First-principles data

With DFT (PBEsol), we obtain for Sc2BiSbS4 [C2] (remark: doubtful: the cell and its end members may not have kept one structure) an energy of mixing from ScBiS2 and ScSbS2 in the C2/c structure of -0.498 meV/atom.